Calculated properties

| crystal | space group | system | observed | theory | remark | result |
|---|---|---|---|---|---|---|
| SnMgO2 | P4mm | at 8 GPa | - | r2SCAN+D3(BJ) | - | theoretical smallest direct gap 2.260 eV |
| Fe6GaSn | P-6m2, #187 | spin-unpolarized | - | DFT (PBE) | doubtful: it includes the strain energy of another functional's geometry | energy relative to the ferromagnetic start 429.5 meV per Fe atom |
| Sn2SO3 | R-3m, #166 | - | - | MACE-MPA-0 (machine-learned potential) | - | volume 17.1 Å³ per atom |
| BaSrTi2O6 | Fm-3m | - | Ba0.5Sr0.5TiO3 (alloy, Pm-3m): optical gap 3.2 eV (film, spin-coated at 8000 rpm on Si(100), annealed 850 C, reflectance Tauc plot) | DFT-LDA | - | theoretical band gap 1.70 eV |
| CoNiCuIn | F-43m, #216 | - | - | RPBE | - | energy of formation 0.16 eV per atom |
| ordered W0.5Mo0.5SSe | P3m1, #156 | - | - | PBE+D3(BJ) | - | volume 18.4 Å³ per atom |
| CoIrNi2Si8 | R-3m | +2% uniaxial strain along [0001] | - | DFT (PBEsol) | - | mean transverse strain -0.611 % |
| spinel cadmium aluminum oxide | - | -1.6% strain applied along the [001] axis | - | DFT (PBEsol) | - | theoretical smallest direct gap 2.745 eV |
| ordered W0.5Mo0.5S1.5Se0.5 | Cm, #8 | (100) in-plane biaxial strain of -3%, no out-of-plane cell relaxation | - | GFN1-xTB (tight binding) | - | hole mass (harmonic mean over directions) 1.674 m_e |
| Sr2NiB6O12 | R-3, #148 | - | - | r2SCAN meta-GGA | - | net moment 0.10 μB per atom |
| CoZn5O6 | Cm, #8 | - | - | DFT (PBE) | not the ground state | largest spin moment on one atom 2.358 μB |
| Rb3MnF6 | I4/mmm, #139 | - | - | DFT (PBEsol) | - | largest spin moment on one atom 3.627 μB |
| HfPtS4 | P2/m, #10 | biaxially strained by +0.8% in the (100) plane | - | PBE+D3(BJ) | - | longest distance from Pt to its first shell of neighbours 2.440 Å; strain normal to the (100) plane -0.689 % |
| La3InC | Pm-3m | - | - | DFT (PBEsol) | - | volume 27.6 Å³ per atom |
| LuBa2Cu3O6 | P4/mmm, #123 | biaxially strained by -1.6% in the (001) plane | - | r2SCAN meta-GGA | - | strain normal to the (001) plane 1.452 % |
| GaAlNP | P3m1, #156 | -1.2% strain applied along the [11-20] axis | - | DFT (PBEsol) | - | lowest optical phonon at the zone centre (negative if imaginary) 107.5 cm⁻¹ |
| ZrSi7C8 | P3m1 | - | - | MACE-MPA-0 (machine-learned potential) | - | volume 11.2 Å³ per atom |
| KLuS2 (potassium lutetium sulfide) | R-3m, #166 | biaxially strained by -3% in the (10-10) plane | - | r2SCAN meta-GGA | - | strain normal to the (10-10) plane 1.752 % |
| Mg4ZnO5 | I4/m | -1% biaxial strain in the (001) plane | - | rigid-ion Morse (force field) | - | energy relative to the unstrained cell 2.042 meV/atom; mean in-plane stress, positive in tension -3.552 GPa |
| SbB7N8 | P-6m2, #187 | - | - | PBE+D3(BJ) | - | volume 10.7 Å³ per atom |
| rutile MgF2 | P42/mnm | - | band gap 12.0 eV | r2SCAN meta-GGA | - | theoretical band gap 8.04 eV |
| monoclinic WO3 | P21/c | - | formation enthalpy -842.7 kJ/mol, or -2.184 eV/atom (monoclinic, 298 K) | r2SCAN meta-GGA | doubtful: it includes the strain energy of another functional's geometry | energy of formation -2.27 eV per atom |
| TiNbV2N4 | P3m1, #156 | - | - | DFT (PBEsol) | - | lattice constant a 3.468 Å; lattice constant c 8.272 Å; density 5.755 g/cm³; mean distance to the nearest neighbour 1.984 Å; shortest distance from V to its first shell of neighbours 1.961 Å; longest distance from V to its first shell of neighbours 2.117 Å |
| W2TaReS8 | P-6m2 | +2% uniaxial strain along [11-20] | - | r2SCAN+D3(BJ) | - | net moment 0.05 μB per atom |